Task: estimate the RPBE//r²SCAN+rVV10 result for the ligand transfer F* + SiHCl(CH3)2 → H* + SiFCl(CH3)2, which hands H to a top Al atom (originally bonded to 4 F and 2 O) on amorphous-phase AlOF (1.39 nm² supercell) (remark: not checked against measurements; includes a rearrangement after desorption; one site of one small amorphous model; the starting site has a lower form).
Answer: desorption energy of the volatile product -1.16 eV

Q: What does r²SCAN+rVV10 give for the etch step (*Ge)(*GeH)2Ge• + Br2(g) → (*Ge)(*GeH)2GeBr + Br(g) (the dangling bond taking Br from Br2) on H-covered Ge(110) with one adatom bound to each topmost Ge (cell area 1.36 nm²) (remark: not checked against measurements)?
A: The desorption energy E_des of the volatile product is 0.66 eV.

Q: What does r²SCAN+rVV10 give for the etch step (*CH2)2(*O)SiF + HF(g) + H2O(g) → (*CH2)2SiF2 + *OH + H2O(g) (HF breaking the Si-O back bond, with H2O as the proton's relay; CH2 in place of two of the site's O neighbours) on (101)-oriented α-cristobalite SiO₂ with 4.9 single surface silanol groups per square nanometer (cell area 1.63 nm²) (remark: not checked against measurements; a better way to the gas may need less)?
A: The desorption energy E_des of the volatile product is 0.70 eV.

Task: estimate the RPBE//r²SCAN+rVV10 result for the etch step (*Si)2(*SiH)Si• + Br2(g) → (*Si)2(*SiH)SiBr + Br(g) (the dangling bond taking Br from Br2) on (2×1)-reconstructed Si(100) surface with each dimer atom capped by a single H (cell area 1.18 nm²) (remark: not checked against measurements).
Answer: desorption energy E_des of the volatile product 0.24 eV

Task: estimate the rev-vdW-DF2//r²SCAN+rVV10 result for the reaction Ga(C2H5)2* → GaC2H5* + H* + C2H4(g) (β-hydride elimination; the group's β H atom goes to a surface As atom that is two bonds from its site) at a threefold atom at the trench's edge and the dimer atom that it bears (Ga-H and As-Ga(C2H5)2) on otherwise clean GaAs(001)-β2(2×4) (2.55 nm² cell) (remark: not checked against measurements).
Answer: desorption energy of the gas-phase product 0.38 eV

Q: What does HSE06-D3(BJ)//r²SCAN+rVV10 give for the etch step (*C)3Si• + Cl2(g) → (*C)3SiCl + Cl(g) (the dangling bond taking Cl from Cl2) on 4H-SiC(0001) with a monolayer of H (one on each outermost Si atom) (cell area 0.98 nm²) (remark: not checked against measurements; its electronic state is in doubt; on the hexagonally stacked one of this polytype's two terraces)?
A: The desorption energy E_des of the volatile product is 0.24 eV.

Task: estimate the rev-vdW-DF2//r²SCAN+rVV10 result for the reaction O-H* + Mn(EtCp)2 → O-Mn(EtCp)* + EtCpH (first ligand exchange) on hydroxylated α-Al₂O₃ substrate, (0001) face, bridging OH site density 15.3 nm⁻² (1.37 nm² supercell) (remark: not checked against measurements).
Answer: desorption energy of the gas-phase product 0.76 eV